double perovskite MgLa2TiO6, (010) facet, 11.1 Å thick film | PBEsol | surface energy per unit area: 1.17 J/m^2
Co3Ni2Si10 (C2/m), Al substituting for Si (site 5 of 5), 1 in 30 | PBE | density of electronic states g(E) within roughly 0.4 eV on either side of the Fermi level: 0.229 states/eV per atom